DFT results

Compound; Space group; Case; Theory; Remark; Quadrupole coupling eQVzz/h of ⁶⁷Zn [MHz]
wurtzite ZnO; P63mc; vacancy of Zn, charge +1, spin 3/2, about C3v symmetry, nucleus: Zn with 4 O at 1.96 to 1.98 Å, 4.84 Å from the atom with the most spin, mean of 6 alike; DD-PBE0 on HSE06 geometries; the sign means little, as η is near 1; 2.58